compound & case & method & remark & A$_{iso}$(¹⁷⁷Hf) [MHz] & ¹⁷⁷Hf anisotropic hyperfine parameter b (A∥ = a + 2b) [MHz] \\
\hline
baddeleyite-type HfO$_2$ & Hf self-interstitial, charge -1, spin 1/2, about C1 symmetry, nucleus: Hf with 6 O at 2.11 to 2.50 Å and 3 Hf at 2.61 to 2.84 Å, part of the defect and with the most spin & r²SCAN on HSE06 geometries & hardly checked against measurements for such a metal; the orbital term is left out, and may be large; the isotropic part lacks core polarization & 146 & 27.3 \\